{"formula": "Mo Σ5 (001) twist GB (bcc) with Sc", "case": "one solute per 0.99 nm² of boundary area", "xc": "PBEsol", "remark": "only its sign in r2SCAN was checked against measurements", "Rice-Wang change in the work of separation per solute atom (negative if embrittling) (solute left where the cleavage finds it) [eV]": -1.07}